Calculated properties

DD-PBE0 run on interstitial H in amorphous In-W-Zn oxide (In:W:Zn = 3:1:2) (remark: a learned potential made the glass; the activation energy is too high, to judge by measurements on In-Ga-Zn oxides) finished: standard deviation over samples of the long-range migration barrier from the deepest site (charge +1) = 0.17 eV
DD-PBE0 run on a-In-Ti-O (In:Ti = 5:1) containing an H_i defect (remark: a learned potential made the glass; the activation energy is too high, to judge by measurements on In-Ga-Zn oxides) finished: standard deviation over samples of the long-range migration barrier from the deepest site (charge +1) = 0.16 eV
DD-PBE0 run on H_i defect in amorphous In-Ga-Zn oxide, cation ratio In:Ga:Zn = 5:1:3 (remark: a learned potential made the glass; the activation energy is too high, to judge by measurements) finished: standard deviation over samples of the long-range migration barrier from the deepest site (charge +1) = 0.18 eV
HISS run on a-In-Zn-O (In:Zn = 5:1) containing an H_i defect (remark: a learned potential made the glass; the activation energy is too high, to judge by measurements; some of HISS's saddles weren't converged) finished: standard deviation over samples of the long-range migration barrier from the deepest site (charge +1) = 0.13 eV